First-principles data

Ge vacancy near the SiO2/Si0.75Ge0.25(001) interface (Si0.75Ge0.25 strained to Si), 2.1 Å into the Si0.75Ge0.25 from interface 1, at a site bonded to 1 Ge + 3 Si by r²SCAN (remark: one site in one model; one charge is only metastable; not converged with the cell's size; the same calculation in HSE06 missed its lab check) → Et − Ev (+2/+1), Si0.75Ge0.25 -0.45 eV
P on Si's site with added H near the interface of HfO2/SiO2 on Si0.75Ge0.25(001) strained to Si, 3.1 Å into the Si0.75Ge0.25 from interface 1, the upper (001) face of Si0.75Ge0.25 against SiO2 by TASK (remark: one site in one model; one charge is only metastable; the passivant doesn't stay bonded at the defect; the same calculation in HSE06 missed its lab check) → Et − Ev (+2/0), Si0.75Ge0.25 -0.41 eV